First-principles data

DD-RSH-CAM gives a La-for-Si substitution (La(Si)) in zircon (ZrSiO4) a distance from the La atom to its nearest neighbour, O (charge 0) of 2.12 Å, a displacement of the La atom from the lattice site (charge 0) of 0.65 Å, a distance from the La atom to its nearest neighbour, O (charge -1) of 2.13 Å and a displacement of the La atom from the lattice site (charge -1) of 0.73 Å.